a-InGaO (In:Ga = 3:1), O atom (bonded to 1 In and 2 Ga; 2.87 Å from the defect) at interstitial H (charge -1; as H on metal; nearest metals In at 1.8 Å, In at 2.0 Å, Ga at 2.4 Å, In at 2.9 Å and In at 3.5 Å) / r²SCAN (remark: not checked against measurements; a learned potential made the glass; usually not the lowest form at this charge; includes a lasting rearrangement of the glass; without the cell's charged background, about 0.2 eV higher per unit of positive charge; with the core hole its sign may differ) / initial-state contribution to the O 1s binding energy shift from the average over O atoms in the defect-free film: 0.56 eV / initial-state O 1s core-level shift (CLS) from the same atom's binding energy in the pristine structure: 0.23 eV
initially bare β-Si3N4(10-10), after adsorbing 13.6 Cl per nm², reaction HCl(g) → Cl(surface) + 1/2 H2(g), 1.32 nm² cell / HSE06//r2SCAN+rVV10 (remark: not checked against measurements; a rebuilt layer, which a real surface needn't reach) / integral reaction energy at this coverage, averaged from zero coverage: 0.23 eV
amorphous multicomponent oxide with In, Ga and Zn cations in a mole ratio of 3:2:1, O atom (neighbours In at 2.09 Å (which has 5 O), In at 2.17 Å (6 O), In at 2.28 Å (6 O), In at 2.42 Å (6 O)), defect-free, melt-quenched sample 1 / HSE06 ΔSCF on r2SCAN geometries (remark: not checked against measurements; a learned potential made the glass) / O 1s core-level shift (CLS) from the mean O binding energy in the pristine film: -0.57 eV
CH3 adsorbed on Al-terminated RuAl(100) precovered with 5.6 CH3 per nm², 1.07 nm² cell / r2SCAN+rVV10//rev-vdW-DF2 (remark: the same calculation in rev-vdW-DF2 missed its lab check on clean surfaces; the layer rearranges into a higher form than its reference, and a lower one may exist) / energy of adsorption (negative = exothermic): -1.76 eV / adsorption energy difference from the bare surface (positive if weaker): 0.36 eV